Computed values

Within MACE-MPA-0 (machine-learned potential), Ti$_{5}$Cu$_{3}$ in P4/mmm, tetragonal is found to have a mean atomic volume of 15.2 Å3/atom.
TiRh$_{2}$Al$_{3}$ in P4/mmm, tetragonal (+1.5% biaxial strain in the (001) plane, other dimensions held) was studied in PET-OMat-S (machine-learned potential) (remark: without LO-TO splitting), where its highest phonon wavenumber at q = 0 (without LO–TO splitting) equals 353 cm^-1.
L12 TiPt3 in Pm-3m (+2% uniaxial strain along [111], other dimensions held) was studied in EAM (force field), where its strain energy equals 5.225 meV per atom and its uniaxial normal stress (compression negative) equals 5.077 GPa.
Within rev-vdW-DF2, V5Ni in Cmmm (at 3 GPa) is found to have a D(E) averaged from about 0.2 eV below to about 0.2 eV above E$_{F}$ of 1.229 states/eV per atom.
ScV$_{3}$B$_{8}$ in P6/mmm, hexagonal was studied in WC, where its D(E) averaged from about 0.4 eV below to about 0.4 eV above E$_{F}$ equals 0.307 states/eV per atom.
Within r²SCAN, VTiGe4 in C2/m is found to have a D(E) averaged from about 0.2 eV below to about 0.2 eV above E$_{F}$ of 0.525 states/eV per atom.
Cd2HgMgTe4 in Pmm2 was studied in GGA-PBEsol, where its directionally averaged hole effective mass (harmonic mean) equals 0.162 m₀, its Hill shear modulus equals 13.40 GPa, its Young's modulus (Voigt–Reuss–Hill average) equals 36.16 GPa, its Voigt-Reuss-Hill Poisson ratio ν$_{VRH}$ equals 0.349 and its longitudinal wave velocity of the polycrystalline aggregate equals 3.142 km s⁻¹.
Within r²SCAN, Ca$_{4}$SeTe$_{3}$ in Cmmm, orthorhombic (+3% uniaxial strain along [010]) is found to have a length of lattice vector a of 8.842 Å, a unit-cell edge length b of 12.92 Å, a unit cell dimension c of 4.414 Å, a calculated density of 4.097 g/cm3, a mean nearest-neighbour (NN) spacing of 3.107 Å and a shortest Te–neighbor distance in the first coordination shell of 3.124 Å.
HgZn4Te3S2 in P1 was studied in r²SCAN, where its longitudinal wave velocity of the polycrystalline aggregate equals 3.915 km s⁻¹, its v$_{t}$ (polycrystal) equals 2.081 km s⁻¹ and its elastic-constant Debye temperature T$_{D}$ equals 234.4 K.
Within M06-2X, MgAg$_{2}$GeSSe$_{3}$ in Cm, monoclinic (on the lattice of MgAg2SiSSe3) is found to have a computed band gap of 4.00 eV.
Mo2Al3 in C2/m was studied in r²SCAN+SOC, where its mean atomic volume equals 15.1 Å3/atom.
Y$_{2}$LuF$_{3}$Br$_{6}$ in C2/m, monoclinic was studied in r²SCAN+rVV10, where its formation energy equals -3.04 eV/atom.
ZrZn$_{5}$ in Cmmm, orthorhombic was studied in HSE, where its D(E) averaged from about 0.2 eV below to about 0.2 eV above E$_{F}$ equals 0.311 states/eV per atom, its Hill shear modulus equals 52.46 GPa, its Young's modulus (Voigt–Reuss–Hill average) equals 131.8 GPa, its Voigt-Reuss-Hill Poisson ratio ν$_{VRH}$ equals 0.256, its longitudinal wave velocity of the polycrystalline aggregate equals 4.729 km s⁻¹ and its v$_{t}$ (polycrystal) equals 2.707 km s⁻¹.
Mg6Si2N in Fm-3m was studied in PET-OMAD-S (machine-learned potential), where its longitudinal wave velocity of the polycrystalline aggregate equals 7.013 km s⁻¹, its v$_{t}$ (polycrystal) equals 4.148 km s⁻¹ and its elastic-constant Debye temperature T$_{D}$ equals 534.7 K.
Ta2AlC MAX phase in P63/mmc (-1.2% biaxial strain in the (10-10) plane) was studied in r²SCAN, where its D(E) averaged from about 0.2 eV below to about 0.2 eV above E$_{F}$ equals 0.311 states/eV per atom, its strain energy equals 5.130 meV per atom and its average in-plane normal stress (+ tensile, − compressive) equals -4.856 GPa.
Within PET-OMat-S (machine-learned potential), VCr$_{3}$B$_{2}$ in Fmm2, orthorhombic (+1.6% uniaxial strain along [001]) is found to have a lowest q = 0 optical phonon frequency ν$_{opt}$ (minus sign if imaginary) of -157.4 cm^-1.